Pb8S7Se [Cmmm], neutral Se-on-S antisite (site 3 of 3), 32-atom cell, from the pure elements by LDA (remark: doubtful: it includes the strain energy of another functional's geometry) -> E_form 0.18 eV
Ga3Al4As7 [No. 146], neutral As vacancy (site 2 of 3), supercell size: 28 atoms, reference: pure elements by AM05 (remark: doubtful: it includes the strain energy of another functional's geometry) -> E_form 3.67 eV
SrCu [Pnma], neutral Cu vacancy (site 1 of 2), 32-atom cell, Cu-rich by HSE06 (remark: doubtful: it includes the strain energy of another functional's geometry) -> E_form 0.33 eV
Zr5Cu3 [No. 123], neutral Zr vacancy (site 1 of 3), 32-atom simulation cell, Zr-rich chemical potentials by LDA (remark: doubtful: it includes the strain energy of another functional's geometry) -> E_form 2.85 eV